First-principles data

NbVB2 (space group Pmc21, #26) | HISS | theoretical energy gap: 0.00 eV
Ca2GeI6 (space group R-3m, #166) | HSE06+D3(BJ) (remark: doubtful) | mh* (harmonic average over directions): 2.130 m0
FrYO2 (space group P63/mmc, #194) | DFT (PBEsol) | C13: 34.42 GPa | C33: 150.9 GPa | C44: 21.06 GPa | Hill-averaged Poisson ratio: 0.291 | aggregate compressional wave velocity VP: 4.319 km/s | vt (polycrystal): 2.346 km/s
NbMnGa (space group I4mm) | DFT (r2SCAN) (remark: doubtful: it relaxed to a cell whose proportions differ from the given one's by over 8%) | net magnetization: 0.50 μB per atom
stannite ZnAg2SnTe4 | MACE-MPA-0 (machine-learned potential) | C44: 15.00 GPa | Hill-averaged Poisson ratio: 0.365 | aggregate compressional wave velocity VP: 2.951 km/s | vt (polycrystal): 1.361 km/s | elastic-constant Debye temperature TD: 142.0 K
NbP2 (space group C2/m, #12), [010] axis strained uniaxially by +2.4% | DFT (PBEsol) (remark: without LO-TO splitting) | highest phonon wavenumber at q = 0 (without LO–TO splitting): 441 cm-1
MnInAl (space group Pmmm, #47) | DFT (r2SCAN) | average volume per atom: 19.6 Å^3/atom
Ga2AlNP2 (space group I-4m2, #119), ε_biax = -3.6% in the (001) plane, all other strains zero | DFT (r2SCAN) | energy difference ΔE with respect to the unstrained lattice: 37.64 meV atom⁻¹ | ⟨σ∥⟩ (tension positive): -10.52 GPa